{"formula": "Th2Se3S3", "sg": "Pm, No. 6", "xc": "r²SCAN+D3(BJ)", "volume [Å3/atom]": 27.5}
{"formula": "CsLiBr2", "sg": "P4/nmm, No. 129", "xc": "r2SCAN meta-GGA", "volume [Å3/atom]": 33.6}
{"formula": "Sn2SSe", "sg": "Pmc21, No. 26", "xc": "DFT-LDA", "volume [Å3/atom]": 24.4}
{"formula": "HfWN2", "sg": "P-6, No. 174", "xc": "SevenNet-0 (machine-learned potential)", "volume [Å3/atom]": 11.5}
{"formula": "Hf5ZrAl2N2", "sg": "Cm, No. 8", "xc": "PET-MAD-S 1.6 (machine-learned potential)", "volume [Å3/atom]": 16.8}
{"formula": "YNiC2", "sg": "Amm2", "xc": "r2SCAN meta-GGA", "volume [Å3/atom]": 12.1}
{"formula": "ScAlN2", "sg": "I41/amd, No. 141", "xc": "DFT (PBEsol)", "volume [Å3/atom]": 9.9}
{"formula": "Li3LaCSe", "sg": "P3m1", "xc": "SevenNet-0 (machine-learned potential)", "volume [Å3/atom]": 16.0}